First-principles data

formula & space group & theory & remark & result \\
\hline
BaSnS$_{2}$ & No. 14 & r²SCAN+rVV10 & - & hole mass in the heaviest direction 3.37 mₑ; holes' distance to the next band at their edge 0.17 eV; electrons' least distance to the next band, among the states near their edge 0.00 eV; holes' least distance to the next band, among the states near their edge 0.00 eV \\
Ga2GeO5 & C2/c & r2SCAN & - & hole mass in the heaviest direction 4.12 mₑ; holes' distance to the next band at their edge 0.30 eV; electrons' least distance to the next band, among the states near their edge 3.74 eV; holes' least distance to the next band, among the states near their edge 0.01 eV \\
LiFeSe$_{2}$ & No. 122 & r²SCAN+rVV10 & - & hole mass in the heaviest direction 1.09 mₑ; holes' distance to the next band at their edge 0.23 eV; electrons' least distance to the next band, among the states near their edge 0.17 eV; holes' least distance to the next band, among the states near their edge 0.16 eV \\
TlAlS$_{2}$ & No. 140 & r²SCAN+rVV10 & - & hole mass in the heaviest direction 3.069 mₑ; holes' distance to the next band at their edge 0.88 eV; mean mass of the heavier carrier 0.64 mₑ; contrast between the electrons' and the holes' directions 24.9 \\
cubic CdO$_{2}$ & - & r2SCAN & - & hole mass in the heaviest direction 1.24 mₑ; holes' distance to the next band at their edge 0.00 eV; electrons' least distance to the next band, among the states near their edge 1.11 eV; holes' least distance to the next band, among the states near their edge 0.00 eV; distance from the electrons' edge to the other spin's 0.00 eV; distance from the holes' edge to the other spin's 0.00 eV \\
TlIn5S8 & Cm & r2SCAN & - & hole mass in the heaviest direction 5.38 mₑ; holes' distance to the next band at their edge 0.29 eV; electrons' least distance to the next band, among the states near their edge 0.54 eV; holes' least distance to the next band, among the states near their edge 0.01 eV \\
InSnSeCl & No. 63 & r2SCAN & - & hole mass in the heaviest direction 0.70 mₑ; holes' distance to the next band at their edge 0.64 eV; electrons' least distance to the next band, among the states near their edge 0.00 eV; holes' least distance to the next band, among the states near their edge 0.27 eV \\
LiCu$_{5}$I$_{6}$ & No. 156 & r²SCAN+D4 & or more & hole mass in the heaviest direction 50 mₑ \\
PtSnS & R3 & r²SCAN+rVV10 & - & hole mass in the heaviest direction 0.47 mₑ; holes' distance to the next band at their edge 0.67 eV; electrons' least distance to the next band, among the states near their edge 0.01 eV; holes' least distance to the next band, among the states near their edge 0.31 eV; greatest mass of either carrier in any direction 0.98 mₑ \\
AlS & P-3m1 & r²SCAN+rVV10 & - & hole mass in the heaviest direction 5.62 mₑ; holes' distance to the next band at their edge 1.86 eV; electrons' least distance to the next band, among the states near their edge 1.34 eV; holes' least distance to the next band, among the states near their edge 1.76 eV \\
CaN$_{2}$Sn & #194 & r2SCAN & - & hole mass in the heaviest direction 3.00 mₑ; holes' distance to the next band at their edge 0.17 eV; electrons' least distance to the next band, among the states near their edge 0.51 eV; holes' least distance to the next band, among the states near their edge 0.05 eV \\
PbInBr$_{3}$ & No. 63 & r2SCAN & - & hole mass in the heaviest direction 5.28 mₑ; holes' distance to the next band at their edge 0.50 eV; mean mass of the heavier carrier 1.28 mₑ; ratio of the heavier carrier's mean mass to the lighter one's 2.80 \\